compound; symmetry; case; method; remark; result
β-Si3N4(0001) with NH2 and NH coverages of 6.0 and 6.0 nm⁻²; -; "band of the C-C stretch of CH3 bonded to C (mixed with the wag of CH2 bonded to C and Si; one mode per cell) at the reacting site after the step N-H* + Si(nPr)Cl3 → N-Si(nPr)Cl2* + HCl, 1.5 nm² cell"; r2SCAN+rVV10; "such values missed their lab check in r2SCAN+rVV10; the product may have lower forms"; harmonic vibrational wavenumber ν̃ 1048 1/cm
conversion of the ring species cyclo[CH(CH2CH3)CH2CH2CH2CH2]* to cyclo[C(CH2CH3)CH2CH2CH2CH2]* with release of H* onto Ni(111); -; -; RPBE//rev-vdW-DF2; the reactant is unbound in this method, so this means little; activation barrier relative to the adsorbed reactant 1.42 eV
Pt(MeCp)Me3 adsorbed on bare TiN(100); -; coverage 0.86 per nm², intact; r2SCAN+rVV10; "this method missed its lab check; partly dissociated, with a bond stretched by over 18%"; electronic adsorption energy ΔE_ads, exothermic negative -2.23 eV
water-only wet etch step on an oxidized Hf nitride surface (cluster Hf(OH)3-NHHf(OH)3, Hf-N bond hydrolyzed); -; 3 further explicit waters, in pure water, hydrolysis; r2SCAN-D4/SMD//B3LYP-D4; "this method missed its lab check; includes the metal's uptake of water; the metal may hold too few waters; forms with a further bridge, which can be much lower, were left out"; "ΔG(separated reactants → reactant complex) at 25 °C -145.7 kJ mol⁻¹; Gibbs energy of activation Δ‡G from separated reactants (hafnium–nitrogen bond cleavage, T = 25 °C) -99.9 kJ mol⁻¹; G(product complex) − G(separated reactants) at 25 °C -199.3 kJ mol⁻¹"
(2×1)-reconstructed Si0.5Ge0.5(100) surface with each dimer atom terminated by one hydrogen atom; -; etch step (*Si)2(*SiH)Ge(OH) + H2O(g) + H2O(g) → (*Si)(*SiH)Ge(OH)2 + *SiH + H2O(g) (H2O breaking the Ge-Si back bond, with a second H2O as the proton's relay), at the Ge that starts bonded to O at 1.81, Si at 2.40, Si at 2.41 and Si at 2.46 Å, whose 2.41 Å bond breaks, 1.22 nm² cell; RPBE//r2SCAN+rVV10; "r2SCAN+rVV10 missed its lab check on barriers; one random arrangement of the alloy"; "intrinsic activation barrier (referenced to the adsorbed reactants) 2.09 eV; TS energy relative to isolated reactants 2.02 eV; reverse activation barrier with respect to the adsorbed final state 1.26 eV"
Al (aluminium); Fm-3m; A-type step on the (111) surface, unreconstructed, one layer high, from the vicinal (557) surface with terraces 13.9 Å wide; r2SCAN+rVV10 on rescaled PBEsol geometries; such dipoles came out smaller than the few measured ones; electric dipole moment of one repeat length of step (positive for work function change ΔΦ < 0) -0.073 D
amorphous SiO2 with 4.1 OH per nm²; -; "O atom (in CH3O3S; bonded to S; one of 2 alike) of the adsorbed product of the step OH* + MeSO3H → O3SMe* + H2O, coverage 0.69 per nm²"; HSE06 ΔSCF on r2SCAN+rVV10 geometries; "not checked against measurements; one small patch, and a learned potential made the glass; the surface is metastable, as it has a lower form; the product may have lower forms"; O 1s core-level shift vs. S-bonded O in gaseous MeSO3H -0.18 eV
amorphous In-Ga-Zn-O (In:Ga:Zn = 1:3:2); -; "O atom (bonded to 1 Ga and 3 Zn; 1.96 Å from the defect) at an O vacancy holding one H (charge -1; as H on metal; the missing O was bonded to 1 In, 1 Ga and 2 Zn; nearest metals Ga at 1.5 Å, Zn at 1.9 Å, Zn at 2.6 Å, In at 2.7 Å and Ga at 3.6 Å)"; LAK on r2SCAN geometries; "such values missed their lab check; a learned potential made the glass; it may ionize in a larger cell; metals trap two of the electrons, and in HSE06 such forms are almost never as stable as charge +1"; ¹⁷O quadrupole coupling constant (C_Q) 3.13 MHz